Computed values

r2SCAN predicts that a neutral vacant Cr site (6-fold site) in a sheet of Cr<sub>3</sub>AlO<sub>4</sub>Cl<sub>4</sub> (periodic cell with 24 atoms) (remark: doubtful) has an EA of 6.65 eV. PBE gives a slab model of the (111) surface of cadmium(II) fluoride (approximately 10 Å thick) a cell length a of 3.876 Å, a mean NN distance of 2.374 Å and a geometric thickness (center to center of the outermost atoms) of 7.934 Å. SCAN predicts that Sb substituting for Si (site 4 of 5) in trigonal Ge<sub>7</sub>Si<sub>5</sub> in P3m1 (1 in every 15 substituted) has a calculated energy separation between the highest filled and lowest empty states of 0.000 eV. PBEsol gives the (010) facet of orthorhombic ordered W<sub>0.75</sub>Mo<sub>0.25</sub> in Immm (film thickness 4.5 Å) a surface energy γ of 3.33 J/m2. PBE gives the (10-11) facet of alpha-zirconium (film thickness 12.1 Å) (remark: doubtful: it includes the strain energy of another functional's geometry) a surface energy γ of 1.58 J/m2. As measured, Zr (α (hcp), P63/mmc) has a mean surface energy of 1.9 J/m². r2SCAN predicts that a neutral Sb-on-As antisite defect (site 2 of 2) in trigonal Al<sub>3</sub>AsSb<sub>2</sub> in P3m1 (48 atoms per supercell, pure elements as reference) (remark: doubtful: it includes the strain energy of another functional's geometry) has a formation energy E<sub>f</sub> of 0.44 eV. PBEsol gives CsRb3H4 in Pm-3m a calculated E<sub>gap</sub> of 2.24 eV. PBE gives a neutral Pb-on-Ge antisite in PbGe in F-43m (32-atom cell) a N(E) within ~0.4 eV of E<sub>F</sub> of 0.183 states/eV per atom. r2SCAN gives the (110) facet of NaCl-type tin(II) selenide (film thickness 12.6 Å) a surface energy γ of 0.17 J/m2. PET-OMat-S (machine-learned potential) predicts that the (11-20) facet of rhombohedral Li<sub>2</sub>Zn<sub>2</sub>PAs in R3m (film thickness 4.1 Å) has a surface energy γ of 0.43 J/m2. PBEsol predicts that rhombohedral lithium chloride in R-3m (with +1% equibiaxial strain applied parallel to (111)) has a cell length a of 3.614 Å and a length of lattice vector c of 8.719 Å. PBEsol gives the (11-20) surface of Y3AlN4 in R-3m (5.0 Å film) a VBM depth below vacuum of 3.14 eV.